Calculated properties

We ran HSE06 on a nitrogen dangling bond with two Si neighbours and one Al neighbour plus an added H atom, near the interface of Si3N4 grown on the polar faces of Al0.25Ga0.75N (1.1 Å inside a-Si3N4, from interface 1, the metal face (0001) of Al0.25Ga0.75N against Si3N4) (remark: one site in one model; a lower structure may be missing; the defect moves or rebonds away from this site; not checked against measurements) and found that its EB for H relative to H_i 5.7 Å into a-Si3N4 (EF at Al0.25Ga0.75N CBM, EB > 0 bound) is -1.31 eV.